DFT results

At the one-shot HSE06 on r2SCAN+rVV10 orbitals and geometries level, a free-standing ZrO₂ slab (parent phase: monoclinic P21/c, orientation: (1̄11), cation layers: 6) (bare, doped with 1 Ge for Zr per 44 Å² cell, dopants in the second cation layer) (remark: the same calculation in r2SCAN+rVV10 missed its lab check) shows a segregation energy from the film's middle (negative if favorable) of -0.029 eV per Ge.

At the GGA-PBEsol level, polar orthorhombic (Pca21) Hf0.5Zr0.5O2 with Sc on 12.5% of the cation sites and compensating vacancies on 3.12% of the O sites ((001) film at +2% biaxial strain, one quasi-random Hf14Zr14Sc4O62 cell, single domain, axis 1 the long one and 3 along the polarization as counted from fluorite) (remark: not checked against measurements) shows a piezoelectric coefficient e33 of -1.52 C/m2, a piezoelectric coefficient e31 of -1.89 C/m2, a piezoelectric coefficient e32 of -1.63 C/m2, a piezoelectric coefficient e15 of -0.29 C/m2 and a piezoelectric coefficient e24 of 0.55 C/m2.

According to rev-vdW-DF2//r2SCAN+rVV10, the reaction SiCl2(g) + H* → SiHCl2* (insertion in a surface bond) at a surface Si atom at a step's edge on Si(001)-(2×1):H with non-rebonded SB steps (slab model with a 4.73 nm² lateral cell) (remark: not checked against measurements) has an activation barrier relative to the adsorbed state of 0.67 eV, a transition-state energy relative to the separated reactants of 0.20 eV, an E_a,rev of 1.64 eV and an energetic span δE, max(E_j − E_i) with state j after state i of 0.67 eV.

According to r2SCAN on HSE06 geometries, S on O's site in InGaZnO4 (space group P2/m) (Ga and Zn ordered in rows, charge +3, spin 1/2, on the O site with 3 In and 1 Zn at a mean 2.12 Å, about C1 symmetry, nucleus: O with 2 Zn at 1.85 to 1.97 Å and 1 Ga at 1.86 Å, 3.37 Å from the atom with the most spin) (remark: this charge is never the stable one) has an oxygen-17 quadrupole coupling constant (QCC) of 4.18 MHz and a spin-up minus spin-down electron count in the atom's Voronoi cell of 0.043 electrons.

At the r2SCAN+rVV10//rev-vdW-DF2 level, the reaction C6H6* → cyclo[CCHCHCHCHCH]* + H* on Mo(321) (remark: the same calculation in rev-vdW-DF2 missed its lab check) shows an activation barrier relative to the adsorbed reactant of 0.90 eV and an apparent activation energy relative to the gas-phase reactant of -1.92 eV.

According to GGA-PBEsol, Rh6 cluster adsorbed on monolayer MoSe₂ (best structure from the search, no reaction with the substrate) (remark: the same calculation in r2SCAN+rVV10 missed its lab check) has an energy gain per atom on clustering of isolated adatoms (positive if clustering is favourable) of 0.98 eV, an energy to remove one atom from the cluster as an isolated adatom of 1.61 eV, a formation energy per atom relative to the bulk metal of 2.16 eV and a per-atom atomisation energy of the adsorbed cluster into gas-phase atoms, leaving the clean slab of 4.52 eV.

At the scalar-relativistic CCSD(T) level, an isolated neutral Cr–Xe atom pair (lowest state found, head-on (180° c.m. scattering), c.m. energies) (remark: not checked against measurements; less sure, as one determinant describes the pair poorly) shows a minimum internuclear distance at a collision energy of 10 eV of 1.761 Å and a minimum internuclear distance at a collision energy of 3000 eV of 0.4404 Å.

At the B3LYP-D4/C-PCM level, the intermediate in the aqueous cleavage of the Si-O bond of Si(OH)3-OZr(OH)3 (a cluster model of a silicate of Zr) by water (3 further explicit waters, in pure water, associative path; at this point: adduct) shows a Si(central)–O(leaving) bond length of 1.868 Å.